With MACE-MPA-0 (machine-learned potential), we obtain for a neutral W vacancy (8-fold site) in NbW2Mo2 (I4mm) (25-atom cell, from the pure elements) an E_f of 3.57 eV.
Calculations on the (100) face of O4PV (I-4) (7.9 Å thin film) with PET-OMat-S (machine-learned potential) yield a surface energy per unit area of 0.66 J/m^2.
Calculations on Rb2CdCl4 (I4/mmm) with MS2 yield an electron effective mass of 0.51 m0.
Calculations on the (11-20) surface of InAlSb2 (R3m) (4.5 Å film) with HSE06@PBE yield a calculated band gap of 1.80 eV.
With HSE06@PBE, we obtain for ordered Na1.5Li1.5Sb (P3m1) a calculated smallest valence-to-conduction band gap at the same k-point of 1.510 eV.
With DFT (PBEsol), we obtain for the (010) surface of orthorhombic PtSi (Pnma) (3.6 Å film) a vacuum work function of 5.04 eV. When PtSi (Pnma) is measured, the work function is 4.97 eV.
With PET-MAD-S 1.6+D3(BJ) (machine-learned potential), we obtain for Cl substituting for Se (site 7 of 7) in Mo4SSe7 (P3m1) (1 in 21) a substitution energy E_sub of -0.03 eV.
With r2SCAN meta-GGA, we obtain for the (10-10) face of niccolite (nickel arsenide) (6.2 Å thin film) a vacuum work function of 5.08 eV.
With SevenNet-0 (machine-learned potential), we obtain for a sheet of Bi2SeTe2 (R3m) (1 monolayer) (remark: doubtful: it includes the strain energy of another functional's geometry) an E_f of -0.30 eV per atom.
With PBE0@PBE, we obtain for the (010) surface of Ta2O5 (Pmmn) (6.5 Å film) a VBM depth below vacuum of 7.20 eV.
With EAM (force field), we obtain for the (10-10) face of Ni2Pd (P-3m1) (9.1 Å thin film) a surface energy per unit area of 1.68 J/m^2.
With PET-OMat-S (machine-learned potential), we obtain for Zn_Al (site 3 of 6) in Al3N2P (P3m1) (1 out of 18) a substitution energy E_sub of 1.44 eV.